First-principles data

| compound | case | theory | remark | result |
|---|---|---|---|---|
| reaction Ru(PhEt)(chd)* → Ru(chd)* + PhEt* on Ru(0001) precovered with 3.8 NH per nm² | 1.59 nm² cell, PhEt: ethylbenzene, chd: 1,3-cyclohexadiene | RPBE//rev-vdW-DF2 | the reactant is unbound in this method, so this means little | energy barrier for the surface reaction from the adsorbed initial state 1.30 eV |
| breakup of surface-bound Ir(CH2CHCH2)(CO)3 into adsorbed Ir(CH2CHCH2)(CO)2 and CO fragments on the (211) face of iridium already carrying 2.2 CH2CHCH2 per square nanometer | 1.82 nm² of surface per periodic cell | r²SCAN+rVV10//rev-vdW-DF2 | the same calculation in rev-vdW-DF2 missed its lab check on clean surfaces' barriers; it may split as it lands | energy barrier for the surface reaction from the adsorbed initial state 0.16 eV |
| SiI3CH2CHCH2(ads) → CH2CHCH2(ads) + SiI3(ads) on mixed-terminated (Co/Si) CoSi2(110) | - | RPBE//rev-vdW-DF2 | - | energy barrier for the surface reaction from the adsorbed initial state 1.32 eV; transition-state energy referenced to the vapor-phase reactant 1.32 eV |
| HCOOH* → CHOH* + O* on Rh(111) precovered with 3.0 PF3/nm² | 1.01 nm² of surface per periodic cell | rev-vdW-DF2 | this method missed its lab check on clean surfaces' barriers; the barrier may be too high, as the path starts above the reactants' lowest state | energy barrier for the surface reaction from the adsorbed initial state 1.03 eV |
| surface step Al(CH3)2Cl* → Al(CH3)Cl* + CH3* on Al-terminated θ-CuAl2(001) with a preadsorbed dmap coverage of 2.2 nm⁻² | 1.83 nm² cell, dmap: 1-dimethylamino-2-propoxide | rev-vdW-DF2 | this method missed its lab check on clean surfaces' barriers; the surface itself rearranges; the layer rearranges into a higher form than its reference, and a lower one may exist; getting through the layer probably has a higher barrier | energy barrier for the surface reaction from the adsorbed initial state 0.74 eV; transition-state energy referenced to the vapor-phase reactant -0.59 eV |
| elementary step MoO2Br2* → MoO2Br* + Br* on O-covered Mo(321) with 10.8 preadsorbed O atoms per nm² | 1.11 nm² of surface per periodic cell | rev-vdW-DF2 | this method missed its lab check on clean surfaces' barriers; the layer rearranges into a higher form than its reference, and a lower one may exist | energy barrier for the surface reaction from the adsorbed initial state 0.55 eV; transition-state energy referenced to the vapor-phase reactant -2.86 eV |
| dissociation of adsorbed AlI into adsorbed Al and I on the Al-terminated Ni2Al3(10-11) surface | - | rev-vdW-DF2 | this method missed its lab check | energy barrier for the surface reaction from the adsorbed initial state 0.16 eV; transition-state energy referenced to the vapor-phase reactant -2.17 eV |